Computed values

Formula	Space group	Functional	Result
NaMgBO₃	C2/c, No. 15	G0W0 from r2SCAN	p-type Fermi surface complexity factor Nv*K* from G0W0 2.0; minimum directional hole effective mass (G₀W₀) 1.04 m_0; mh* (G0W0, heaviest direction) 14.44 m_0; assured hole complexity factor (G0W0) 1.8; assured m*_DOS,h (G₀W₀) 2.19 m_0
ilmenite-type ZnTiO3	R-3	G0W0 from r2SCAN	p-type Fermi surface complexity factor Nv*K* from G0W0 7.6; minimum directional hole effective mass (G₀W₀) 1.54 m_0; mh* (G0W0, heaviest direction) 1.63 m_0; assured hole complexity factor (G0W0) 6.7; assured m*_DOS,h (G₀W₀) 5.13 m_0
SrGa₂P₂	R3̄m, No. 166	G0W0 from r2SCAN	p-type Fermi surface complexity factor Nv*K* from G0W0 1.3; minimum directional hole effective mass (G₀W₀) 0.09 m_0; mh* (G0W0, heaviest direction) 0.35 m_0; assured hole complexity factor (G0W0) 1.3; assured m*_DOS,h (G₀W₀) 0.21 m_0
LiInS2	Pna21	G0W0 from r2SCAN	p-type Fermi surface complexity factor Nv*K* from G0W0 1.2; minimum directional hole effective mass (G₀W₀) 1.28 m_0; mh* (G0W0, heaviest direction) 2.01 m_0; assured hole complexity factor (G0W0) 1.2; assured m*_DOS,h (G₀W₀) 1.68 m_0
Zr₃SiO₈	I4̄2m, No. 121	G0W0 from r2SCAN	p-type Fermi surface complexity factor Nv*K* from G0W0 1.8; minimum directional hole effective mass (G₀W₀) 2.85 m_0; mh* (G0W0, heaviest direction) 3.05 m_0; assured hole complexity factor (G0W0) 1.8; assured m*_DOS,h (G₀W₀) 3.92 m_0
Ga3AlP4	I-42m	G0W0 from r2SCAN	p-type Fermi surface complexity factor Nv*K* from G0W0 2.3; minimum directional hole effective mass (G₀W₀) 0.55 m_0; mh* (G0W0, heaviest direction) 0.57 m_0; assured hole complexity factor (G0W0) 2.3; assured m*_DOS,h (G₀W₀) 0.97 m_0
cubic LaGaO₃	-	G0W0 from r2SCAN	p-type Fermi surface complexity factor Nv*K* from G0W0 2.3; assured hole complexity factor (G0W0) 2.1; assured m*_DOS,h (G₀W₀) 2.14 m_0
calcite LuBO₃	-	G0W0 from r2SCAN	p-type Fermi surface complexity factor Nv*K* from G0W0 5.0; minimum directional hole effective mass (G₀W₀) 1.36 m_0; mh* (G0W0, heaviest direction) 3.86 m_0; assured hole complexity factor (G0W0) 5.0; assured m*_DOS,h (G₀W₀) 4.51 m_0
CaSbO₂Cl	Cmcm, No. 63	G0W0 from r2SCAN	p-type Fermi surface complexity factor Nv*K* from G0W0 9.1; minimum directional hole effective mass (G₀W₀) 0.78 m_0; assured hole complexity factor (G0W0) 9.1; assured m*_DOS,h (G₀W₀) 8.64 m_0
In₃AlSb₄	P4̄3m, No. 215	G0W0 from r2SCAN	p-type Fermi surface complexity factor Nv*K* from G0W0 2.0; minimum directional hole effective mass (G₀W₀) 0.36 m_0; mh* (G0W0, heaviest direction) 0.36 m_0; assured hole complexity factor (G0W0) 2.0; assured m*_DOS,h (G₀W₀) 0.57 m_0
Ba₄TiSn₃O₁₂	P4/mmm, No. 123	G0W0 from r2SCAN	p-type Fermi surface complexity factor Nv*K* from G0W0 1.4; assured hole complexity factor (G0W0) 1.4; assured m*_DOS,h (G₀W₀) 1.68 m_0
cubic GaN	-	G0W0 from r2SCAN	p-type Fermi surface complexity factor Nv*K* from G0W0 3.9; minimum directional hole effective mass (G₀W₀) 0.94 m_0; mh* (G0W0, heaviest direction) 0.94 m_0; assured hole complexity factor (G0W0) 3.9; assured m*_DOS,h (G₀W₀) 2.33 m_0